Y$_4$N$_2$Te$_3$ (space group Pnnm, No. 58), temperature: 300 / DFT-r2SCAN / κ$_L$,c(300 K) from DFT (r2SCAN) + phonon BTE: 3.78 W m⁻¹ K⁻¹
Cu2InBSe4 (space group I-4), temperature: 300 / DFT-r2SCAN / κ$_L$,c(300 K) from DFT (r2SCAN) + phonon BTE: 3.30 W m⁻¹ K⁻¹